HSE06 predicts that interstitial silver in alpha-silicon nitride [P31c] (remark: a lower state may be missing; less sure for a partly filled d or f shell; a charge may not be stable; the host's gap may be too narrow; this method missed its lab check) has a charge-state transition level (+/0) referenced to the VBM of 4.89 eV, a charge-state transition level (+/0) under the CBM of 1.25 eV, a charge-state transition level (0/−) referenced to the VBM of 4.94 eV and a charge-state transition level (0/−) under the CBM of 1.19 eV.

DD-RSH-CAM gives substitutional ruthenium on the titanium site in anatase titanium dioxide [I41/amd] (remark: less sure for a partly filled d or f shell; a charge may not be stable) a charge-state transition level (4+/3+) referenced to the VBM of 0.18 eV, a charge-state transition level (4+/3+) under the CBM of 4.48 eV, a charge-state transition level (3+/2+) referenced to the VBM of 1.05 eV, a charge-state transition level (3+/2+) under the CBM of 3.61 eV, a charge-state transition level (2+/+) referenced to the VBM of 1.24 eV and a charge-state transition level (2+/+) under the CBM of 3.42 eV.

HSE06 gives Se-substitutional C in freestanding ML 2H-MoSe2 (remark: such values missed their lab check) a charge-state transition level (+/0) referenced to the VBM of -0.22 eV, a charge-state transition level (+/0) under the CBM of 2.20 eV, an ε(+1/0) − E_vac of -5.94 eV, a charge-state transition level (0/−) referenced to the VBM of 1.38 eV, a charge-state transition level (0/−) under the CBM of 0.59 eV and an ε(0/-1) − E_vac of -4.34 eV.

DD-r2SCAN gives substitutional molybdenum on the aluminum site in w-aluminum nitride (ground-state configuration in each charge state) (remark: the spin is unsure; not checked against measurements) a charge-state transition level (+/0) referenced to the VBM of 4.34 eV, a pressure coefficient of the (+1/0) charge transition level with respect to the valence band edge of 3 meV/GPa and a ∂(E_CBM − ε(+1/0))/∂P of 41 meV/GPa.